Computed values

## tetragonal Hf2Be2Ga in #127, (301) surface
r2SCAN results
WF: 3.87 eV

## tetragonal ZrSnTe in #129, (001) surface
r2SCAN results
WF: 4.71 eV

## orthorhombic HfMoGe in #62, (112) surface
r2SCAN results
WF: 4.25 eV

## hexagonal BaPd3Ag2 in #191, (11-21) surface
r2SCAN results
WF: 3.88 eV

## cubic PdIn2 in #225, (111) surface
r²SCAN+rVV10 results
WF: 4.24 eV

## Mn5Co3 in Cmmm, (130) surface
r2SCAN results
WF: 3.92 eV

## orthorhombic Hf2ZrGaN in #63, (130) surface
r2SCAN results
WF: 3.89 eV

## rhombohedral Pd4Zn in #166, (01-12) surface
r²SCAN+rVV10 results
WF: 4.95 eV

## trigonal Mg2ZrIr3 in #164, (10-10) surface
r2SCAN results
WF: 4.10 eV

## B2 RuGa in #221, (210) surface
r2SCAN results
WF: 4.54 eV

## rhombohedral UNbC2 in #166, (10-14) surface
PBEsol results
WF: 3.05 eV

## Cu13Ge2 in C2/m, (51-2) surface
r2SCAN results
WF: 4.83 eV